According to DFT-r2SCAN, a (110) slab of Ti$_5$WCo$_4$ (P4/mmm) (slab thickness = 4.3 Å) has a surface formation energy of 2.13 J m⁻².

According to DFT (LDA), a (100) slab of Mg$_3$Ge$_2$ (P4$_3$2$_1$2) (slab thickness = 5.3 Å) (remark: doubtful: it includes the strain energy of another functional's geometry) has a surface formation energy of 0.79 J m⁻².

According to SevenNet-l3i5 (machine-learned potential), a (010) slab of MgCoGa$_2$ (P2$_1$/c) (slab thickness = 7.1 Å) has a surface formation energy of 1.01 J m⁻².

At the DFT-PBEsol level, a (100) slab of FeIr$_2$Rh (I$\bar{4}$m2) (slab thickness = 5.6 Å) shows a surface formation energy of 3.10 J m⁻².

According to DFT-r2SCAN, a (101) slab of D1a WNi$_4$ (slab thickness = 6.0 Å) has a surface formation energy of 3.17 J m⁻².

At the DFT-r2SCAN level, a (100) slab of Y$_2$Ni$_2$Ga (Immm) (slab thickness = 6.2 Å) shows a surface formation energy of 1.44 J m⁻².

At the r2SCAN+SOC level, a (100) slab of Au$_2$AgIn (I$\bar{4}$m2) (slab thickness = 4.1 Å) (remark: doubtful: it includes the strain energy of another functional's geometry) shows a surface formation energy of 0.84 J m⁻².

At the PET-MAD-S 1.6 (machine-learned potential) level, a (100) slab of Ca$_2$Au$_2$Zn (P4/mbm) (slab thickness = 7.3 Å) shows a surface formation energy of 0.84 J m⁻².